{"formula": "Ni grain boundary diffusion along the Σ9 (221)[1-10] symmetric tilt boundary in fcc Ag", "xc": "RPBE", "remark": "the same calculation in r2SCAN missed its lab check", "total activation energy for diffusion along [1-10] [eV]": 0.64, "total activation energy for diffusion along [11-4] [eV]": 0.95}